Computed values

ωB97X-D3(BJ) gives gaseous CHClI⁺ (singlet, cation of: chloroiodomethyl radical) a harmonic wavenumber (mode 1 of 6 in ascending order) of 248 cm-1, a harmonic wavenumber (mode 2 of 6 in ascending order) of 675 cm-1, a harmonic wavenumber (mode 3 of 6 in ascending order) of 837 cm-1, a harmonic wavenumber (mode 4 of 6 in ascending order) of 1021 cm-1, a harmonic wavenumber (mode 5 of 6 in ascending order) of 1294 cm-1 and a harmonic wavenumber (mode 6 of 6 in ascending order) of 3182 cm-1.
rev-vdW-DF2 gives the band of the skeletal bend at W bonded to five F and two O (mixed with the Hf-F stretch of F bonded to Hf and W; skeletal bend at Hf bonded to F and six O; the 2nd highest in wavenumber of 3 such; 3 modes per cell) at the reacting site after the step O-H* + WF6 → O-WF5* + HF on hydroxylated monoclinic HfO2(-111), with 2.3 terminal OH and 2.3 bridging OH per nm² (1.3 nm² cell) (remark: such values missed their lab check in r2SCAN+rVV10; the product may have lower forms; less sure, as it couples to atoms that were held) a harmonic wavenumber (intensity-weighted mean) of 405 cm-1.
PBEsol at r²SCAN's lattice gives an O interstitial next to an O interstitial (Oᵢ–Oᵢ) in monoclinic zirconium dioxide in P2₁/c (charge +2, C1 symmetry, local vibrational mode: the 2nd highest of 2) (remark: its lab check passed, but had no case like this; may lie within the host's longitudinal optical band) a harmonic wavenumber of 849 cm-1.
rev-vdW-DF2 gives the band of the bend of OH bonded to two Al (the higher in wavenumber of 2 such; one mode per cell) at the reacting site before the step O-H* + SiH2Cl2 → O-SiH2Cl* + HCl on (0001)-oriented α-Al₂O₃ with a hydroxylated surface (15.3 bridging OH sites/nm²) (in-plane cell area of 1.4 nm²) (remark: such values missed their lab check in r2SCAN+rVV10) a harmonic wavenumber of 907 cm-1.
r²SCAN+rVV10 predicts that the band of the antisymmetric N-H stretch of weakly hydrogen-bonded NH2 bonded to Al (3 modes per cell) at the reacting site before the step N-H* + Hf(NEtMe)4 → N-Hf(NEtMe)3* + HNEtMe on NH₂/H-terminated AlN(101̄0) (one NH₂ on each surface Al, one H on each surface N) (in-plane cell area of 0.9 nm²) has a harmonic wavenumber (intensity-weighted mean) of 3555 cm-1 and a harmonic wavenumber with D in place of H of 2613 cm-1.
r²SCAN+rVV10 predicts that the band of the antisymmetric Si-H stretch of SiH2 bonded to C and Si (one mode per cell) at the reacting site after the step Si2H6(g) → Si2H5* + H* (at the two atoms of one dimer (bare Si and bare C)) on clean 2×1-reconstructed Si(001) surface (in-plane cell area of 2.4 nm²) (remark: the product may have lower forms) has a harmonic wavenumber of 2185 cm-1, an anharmonic wavenumber (Morse estimate) of 2106 cm-1 and a harmonic wavenumber with D in place of H of 1579 cm-1.
r²SCAN+rVV10 predicts that the band of the scissor of NH2 bonded to two Si (one mode per cell) at the reacting site after the step N-MoF5* + N2H4 → N-MoF4(NHNH2)* + HF (earlier: MoF6 binds at N-H and loses F as HF; one surface proton had also moved) on β-Si3N4(0001) with 6.0 NH2 and 6.0 NH per nm² (1.5 nm² cell) (remark: such values missed their lab check in r2SCAN+rVV10; the product may have lower forms) has a harmonic wavenumber of 1574 cm-1 and a harmonic wavenumber with D in place of H of 1148 cm-1.
PBEsol gives the band of the Si-O stretch of OH bonded to Si (mixed with the motion of the slab's own bonds; the lower in wavenumber of 2 such; one mode per cell) at the reacting site after the step O-H* + SiMe2(NMe2)2 → O-SiMe(NMe2)2* + CH4 on (101)-oriented alpha-cristobalite SiO₂ with 4.9 Q3 Si-OH surface sites per nm² (in-plane cell area of 1.6 nm²) (remark: such values missed their lab check in r2SCAN+rVV10; the product may have lower forms) a harmonic wavenumber of 890 cm-1.
PBEsol predicts that the band of the rock of NH2 bonded to Si (mixed with the motion of the slab's own bonds; the higher in wavenumber of 2 such; one mode per cell) on amorphous Si2N2O with 1.7 NH2, 3.4 OH and 3.4 NH per nm² (1.2 nm² cell) (remark: such values missed their lab check in r2SCAN+rVV10; one small patch, and a learned potential made the glass) has a harmonic wavenumber of 871 cm-1.
PBEsol at r²SCAN's lattice predicts that As incorporated on the Te sublattice next to interstitial H (As_Te–Hᵢ) in cadmium telluride (charge 0, C3v symmetry, local vibrational mode: the highest of 3, mainly a stretch of As-H) has a harmonic wavenumber (64-site cell, one k-point) of 1949 cm-1.
r²SCAN+rVV10 predicts that the band of the skeletal bend at Mo bonded to Cl, Ge and two O (one mode per cell) at the reacting site after the step Ge-H* + MoO2Cl2 → Ge-MoO2Cl* + HCl on (2×1)-reconstructed Ge(100) surface with each dimer atom capped by a single H (in-plane cell area of 1.3 nm²) (remark: the product may have lower forms) has a harmonic wavenumber of 330 cm-1 and a harmonic wavenumber with D in place of H of 330 cm-1.
ωB97X-D3(BJ) gives gaseous GeHF⁻ (doublet, anion of: fluorogermylene) a harmonic wavenumber (mode 1 of 3 in ascending order) of 513 cm-1, a harmonic wavenumber (mode 2 of 3 in ascending order) of 712 cm-1 and a harmonic wavenumber (mode 3 of 3 in ascending order) of 1725 cm-1.
PBEsol at r²SCAN's lattice predicts that interstitial H in rhombohedral LaAlO3 in R-3c (charge +1, C1 symmetry, local vibrational mode: the 2nd highest of 3, a bend or wag of H across its bond to O) has a harmonic wavenumber of 1160 cm-1.
rev-vdW-DF2 predicts that the band of the antisymmetric Zn-F stretch of F bonded to two Zn (mixed with the skeletal bend at Zn bonded to two F and two O; skeletal bend at Zn bonded to four F and O; the higher in wavenumber of 2 such; 8 modes per cell) on fluorinated wurtzite ZnO(10-10), with 11.9 F per nm² (in-plane cell area of 1.3 nm²) (remark: such values missed their lab check in r2SCAN+rVV10) has a harmonic wavenumber (intensity-weighted mean) of 397 cm-1.
RPBE at r²SCAN's lattice gives a Si interstitial (Siᵢ) in 4H-silicon carbide (4H polytype, charge 0, Cs symmetry, local vibrational mode: the 3rd highest of 4 found about its light atoms, mostly of atoms other than the defect's Si, in a phonon gap) (remark: its lab check passed, but had no case like this; further local modes may be missing) a harmonic wavenumber of 682 cm-1.
ωB97X-D3(BJ) predicts that gaseous GeF2Br⁺ (singlet, cation of: bromodifluorogermyl radical) has a harmonic wavenumber (mode 1 of 6 in ascending order) of 144 cm-1, a harmonic wavenumber (mode 2 of 6 in ascending order) of 184 cm-1, a harmonic wavenumber (mode 3 of 6 in ascending order) of 223 cm-1, a harmonic wavenumber (mode 4 of 6 in ascending order) of 386 cm-1, a harmonic wavenumber (mode 5 of 6 in ascending order) of 825 cm-1 and a harmonic wavenumber (mode 6 of 6 in ascending order) of 863 cm-1.
PBEsol predicts that the band of the C-C stretch of CH bonded to two C (mixed with the C-C stretch of CH bonded to two C and Cu; the 2nd highest in wavenumber of 3 such; one mode per cell) at the reacting site after the step aniline → NHPh* + H* (aniline dissociates at a bond to H) on Cu(111) with no preadsorbed species (in-plane cell area of 0.9 nm²) (remark: such values missed their lab check in r2SCAN+rVV10; the product may have lower forms) has a harmonic wavenumber of 1356 cm-1.
ωB97X-D3(BJ) predicts that gaseous NiI2 (name: nickel diiodide) has a harmonic wavenumber (mode 1 of 4 in ascending order) of 46 cm-1, a harmonic wavenumber (mode 2 of 4 in ascending order) of 50 cm-1, a harmonic wavenumber (mode 3 of 4 in ascending order) of 163 cm-1 and a harmonic wavenumber (mode 4 of 4 in ascending order) of 371 cm-1.
HSE06 at r²SCAN's lattice predicts that Al on Zn's site next to interstitial O in InGaZnO4 in P2/m (Ga and Zn ordered in rows, charge +1, C1 symmetry, local vibrational mode: the 2nd highest of 4, an asymmetric Ga-O-Al stretch) (remark: its lab check passed, but had no case like this; may lie within the host's longitudinal optical band) has a harmonic wavenumber of 731 cm-1.
r²SCAN predicts that C incorporated on the O sublattice (CO) in monoclinic ordered Hf₀.₅Zr₀.₅O₂ in Pc (polar orthorhombic phase, Hf and Zr in alternate (001) planes, charge +2, at a 4-fold site of O, C1 symmetry, local vibrational mode: the 2nd highest of 2, an asymmetric O-C-Zr stretch) (remark: its lab check passed, but had no case like this) has a harmonic wavenumber of 845 cm-1, a harmonic wavenumber (¹³C in place of ¹²C at the defect's C) of 820 cm-1 and a harmonic wavenumber (¹⁸O in place of ¹⁶O at an O 1.50 Å from the defect's C) of 838 cm-1.
PBEsol at r²SCAN's lattice predicts that Ga incorporated on the In sublattice next to an O interstitial (Ga_In–Oᵢ) in cubic indium(III) oxide (charge 0, C1 symmetry, local vibrational mode: the only one, mainly a stretch of O-O) (remark: its lab check passed, but had no case like this) has a harmonic wavenumber of 906 cm-1.
r²SCAN predicts that Be incorporated on the In sublattice next to interstitial H (Be_In–Hᵢ) in indium(III) phosphide (charge 0, C3v symmetry, local vibrational mode: the 7th highest of 7 found about its light atoms, mostly of atoms other than the defect's H and Be, in a phonon gap) (remark: its lab check passed, but had no case like this; further local modes may be missing) has a harmonic wavenumber of 209 cm-1 and a harmonic wavenumber (D in place of the defect's H) of 206 cm-1.
PBEsol at r²SCAN's lattice predicts that interstitial B (Bᵢ) in zinc-blende Si₀.₅Ge₀.₅ (an ordered alloy, charge +1, C3v symmetry, local vibrational mode: the 3rd highest of 3 found about its light atoms, mostly of atoms other than the defect's B, 2-fold degenerate, in a phonon gap) (remark: its lab check passed, but had no case like this; the structure may be metastable in r2SCAN; further local modes may be missing) has a harmonic wavenumber (64-site cell, one k-point) of 253 cm-1.
ωB97X-D3(BJ) predicts that gaseous ZrCl2I⁻ (triplet, anion of: dichloroiodozirconium) (remark: a ground state's spin is unsure) has a harmonic wavenumber (mode 1 of 6 in ascending order) of 40 cm-1, a harmonic wavenumber (mode 2 of 6 in ascending order) of 56 cm-1, a harmonic wavenumber (mode 3 of 6 in ascending order) of 67 cm-1, a harmonic wavenumber (mode 4 of 6 in ascending order) of 192 cm-1, a harmonic wavenumber (mode 5 of 6 in ascending order) of 313 cm-1 and a harmonic wavenumber (mode 6 of 6 in ascending order) of 337 cm-1.